DFT results

At the BEEF-vdW level, a Mo-for-Nb substitution in CrNbCN (space group R3m, no. 160) (sublattice concentration 1/7) (remark: doubtful: it includes the strain energy of another functional's geometry) shows a substitution energy of 1.43 eV.
At the DFT (r2SCAN) level, a Ge-for-Al substitution in ordered In0.5Al0.5Sb (space group R3m, no. 160) (sublattice concentration 1/7) shows a substitution energy of 1.38 eV.
At the mBEEF level, a N-for-O substitution (site 1 of 3) in USeO5 (space group P2_1/m, no. 11) (sublattice concentration 1/20) (remark: doubtful: it includes the strain energy of another functional's geometry) shows a substitution energy of 4.54 eV.
At the PET-OMat-S (machine-learned potential) level, a Ti-for-Hf substitution in Ca3HfPd4 (space group P4/mmm, no. 123) (sublattice concentration 1/4) shows a substitution energy of 0.62 eV.
At the r²SCAN+SOC level, Zn substituting for Al in Zr3CuAl3Si2 (space group P31m) (1 in 9) shows a substitution energy of 0.40 eV.
According to DFT-PBEsol, Ni substituting for Cu in 3R beta-CuCNS (space group R3m) (1 in 8) has a substitution energy of 0.44 eV.
According to SevenNet-0 (machine-learned potential), a Zr-for-Ta substitution in Ta2V2C3 (space group P-1, no. 2) (sublattice concentration 1/10) has a substitution energy of -0.45 eV.
At the PET-MAD-S 1.6 (machine-learned potential) level, an In-for-Zn substitution (9-fold site) in LaRh2Zn5 (space group Immm, no. 71) (sublattice concentration 1/20) shows a substitution energy of -0.09 eV.
At the MACE-MPA-0 (machine-learned potential) level, a Na-for-Sn substitution in Sr2SnO4 (distrontium stannate) (space group P4_2/ncm, no. 138) (sublattice concentration 1/4) shows a substitution energy of 6.01 eV.
At the DFT (r2SCAN) level, a Br-for-S substitution (site 1 of 2) in ordered ScSe0.25S0.75 (space group Cmmm, no. 65) (sublattice concentration 1/12) shows a substitution energy of 2.96 eV.
At the PET-OMat-S (machine-learned potential) level, a Cl-for-Se substitution (site 1 of 9) in Hf3Zr2SSe9 (space group P3m1, no. 156) (sublattice concentration 1/36) (remark: doubtful: it includes the strain energy of another functional's geometry) shows a substitution energy of -0.83 eV.
According to OFR2, a B-for-N substitution (next to 3 Hf and 3 Zr) in Hf3Zr4TiN8 (space group R-3m, no. 166) (sublattice concentration 1/16) (remark: doubtful: it includes the strain energy of another functional's geometry) has a substitution energy of 2.67 eV.
At the hybrid DFT (HSE06) level, a W-for-Bi substitution in La8Bi3Te4Se (space group R-3m, no. 166) (sublattice concentration 1/6) shows a substitution energy of 5.35 eV.
At the hybrid DFT (HSE06) level, a Bi-for-Ti substitution in NiAs-type titanium monosulphide (sublattice concentration 1/18) shows a substitution energy of 6.28 eV.
At the DFT (LDA) level, a Pt-for-Pd substitution in a sheet of FePd2O6 (sublattice concentration 1/8) (remark: doubtful: it includes the strain energy of another functional's geometry) shows a substitution energy of -0.16 eV.
At the OFR2 level, a vanadium-for-Ti substitution in half-Heusler TiPtGe (space group F-43m, no. 216) (sublattice concentration 1/8) shows a substitution energy of 1.75 eV.
According to r²SCAN+rVV10, a Ce-for-Ti substitution in 1T-titanium disulphide (space group P-3m1, no. 164) (sublattice concentration 1/9) has a substitution energy of -0.23 eV.
At the DFT-PBEsol level, a Ta-for-Hf substitution in HfNbZn2 (space group P4/mmm, no. 123) (sublattice concentration 1/8) shows a substitution energy of 0.38 eV.
At the r²SCAN+D3(BJ)+SOC level, a Bi-for-Te substitution (3-fold site) in BaYAgTe3 (space group Cmcm, no. 63) (sublattice concentration 1/18) (remark: doubtful: it includes the strain energy of another functional's geometry) shows a substitution energy of 2.12 eV.
At the DFT (r2SCAN) level, K substituting for Sr in Sr2Pt4GaAl3 (space group C222) (1 in 6) shows a substitution energy of 1.90 eV.
At the hybrid DFT (HSE06) level, Bi substituting for Si in ThSi2-type YSi2 (space group I41/amd) (1 in 20) (remark: doubtful: it includes the strain energy of another functional's geometry) shows a substitution energy of 1.62 eV.
At the WC level, a Zn-for-Li substitution in LiVN2 (space group I-42d, no. 122) (sublattice concentration 1/8) (remark: doubtful: it includes the strain energy of another functional's geometry) shows a substitution energy of 1.05 eV.
At the MACE-MPA-0 (machine-learned potential) level, a Te-for-As substitution in ZnIn2SnAs4 (space group I-42m, no. 121) (sublattice concentration 1/16) shows a substitution energy of 0.11 eV.
According to DFT-PBEsol, a Hf-for-Nb substitution (5-fold site) in gamma-Nb4N3 (sublattice concentration 1/20) has a substitution energy of -1.07 eV.
At the SevenNet-l3i5 (machine-learned potential) level, a Sn-for-Ta substitution in Ti2Ta2C3 (space group P-1, no. 2) (sublattice concentration 1/8) shows a substitution energy of 3.71 eV.
According to DFT (LDA), a Pb-for-In substitution (site 4 of 4) in In4Ga4As7Sb (space group Pm, no. 6) (sublattice concentration 1/8) (remark: doubtful: it includes the strain energy of another functional's geometry) has a substitution energy of 1.08 eV.
At the optB88-vdW level, a Mg-for-Pt substitution (next to 2 Cu and 10 Pt) in Pt7Cu (space group Fm-3m, no. 225) (sublattice concentration 1/28) (remark: doubtful: it includes the strain energy of another functional's geometry) shows a substitution energy of -1.72 eV.
According to DFT-PBEsol, a Cd-for-Ag substitution in Ag2GaAl4 (space group R-3m, no. 166) (sublattice concentration 1/8) has a substitution energy of 0.53 eV.
At the r²SCAN+SOC level, a Li-for-Au substitution in ZrAu (space group P4/mmm, no. 123) (sublattice concentration 1/16) (remark: doubtful: it includes the strain energy of another functional's geometry) shows a substitution energy of 1.18 eV.
According to DFT (r2SCAN), a Se-for-Cl substitution (6-fold site) in ordered Cs0.5Li0.5Cl (space group P4/nmm, no. 129) (sublattice concentration 1/16) has a substitution energy of 3.54 eV.
According to DFT (r2SCAN), a Cu-for-Mg substitution in chalcopyrite magnesium silicon arsenide (sublattice concentration 1/16) has a substitution energy of 1.99 eV.
According to rev-vdW-DF2, a vanadium-for-Hf substitution in HfZr2Cu (space group P4/mmm, no. 123) (sublattice concentration 1/8) (remark: doubtful: it includes the strain energy of another functional's geometry) has a substitution energy of 0.99 eV.